MgAg2TiS4 (I-4), (100) surface, 11.3 Å film
functional: HSE06
ionization potential (IP): 6.59 eV

Sr3AuIn3Ge2 (P-62m), (10-10) surface, 13.0 Å film
functional: PBEsol
vacuum work function: 2.86 eV

Ta2Co3Cu3 (Cm), (010) surface, 3.6 Å film
functional: HSE06
calculated energy gap: 0.00 eV

(100)-oriented Cl2LiRb surface (Cmcm), 4.1 Å thick film
functional: r2SCAN
ionization potential (IP): 6.83 eV

AlAs6In5 (P-1), neutral native Al interstitial (Al_i), 36 atoms per supercell, pure elements as reference
functional: r2SCAN+D3(BJ)
remark: doubtful: it includes the strain energy of another functional's geometry
formation enthalpy: -0.67 eV

C3FeLa3 (Cmcm)
functional: PET-OMat-S (machine-learned potential)
atomic volume: 18.5 Å³ per atom

(101)-oriented HfMn2Ti3 surface (P4/mmm), 5.7 Å thick film
functional: PBEsol
remark: doubtful
surface energy γ: 2.33 J m⁻²

AsFO (P21), neutral As vacancy (VAs), simulation box of 36 atoms
functional: MS-PBEl
total magnetization of the cell: 1 μB
maximum local spin moment: 0.231 μB